Simulation summary

1. BaP3 (C2/m): r²SCAN (remark: without LO-TO splitting) maximum zone-center phonon frequency (no LO-TO splitting) 448 cm-1